Calculated properties

Formula  Symmetry  System  Method  Remark  Result
GaYN$_2$  P3m1  -  DFT (PBE)  -  elastic constant C33 173.6 GPa; elastic constant C44 31.20 GPa; Poisson's ratio (Hill average) 0.357; longitudinal speed of sound in a polycrystal 5.740 km/s; transverse speed of sound in a polycrystal 2.709 km/s; elastic Debye temperature 366.9 K
TaNbMo$_2$Al$_{12}$  Pmmm  -  revTPSS  doubtful: it includes the strain energy of another functional's geometry  formation energy -0.33 eV per atom
LiRuIn2  Fm-3m  +1.5% biaxial strain in the (110) plane  DFT (r2SCAN)  -  density of states within about 0.2 eV of the Fermi level 0.479 states/eV per atom; mean Fermi velocity 6.669 10⁵ m/s
TaNbN$_2$  Amm2  uniaxial [100] strain of -0.5%  MACE-MPA-0 (machine-learned potential)  -  volume 10.8 Å³ per atom
Sn3PtS8  R-3m  -0.8% biaxial strain in the (0001) plane  DFT (PBE)  -  volume 23.4 Å³ per atom
HfCoNiSi$_2$  I-4m2  -  DFT-LDA  -  density of states within about 0.2 eV of the Fermi level 0.754 states/eV per atom; largest spin moment on one atom 0.000 μB
Cs₂CuAsI₆  No. 225  -  DFT (PBEsol)  -  formation energy -1.03 eV per atom
Pb$_8$S$_3$Se$_5$  Pm  (001) in-plane biaxial strain of +0.8%  rev-vdW-DF2  doubtful  electron effective mass 0.14 electron masses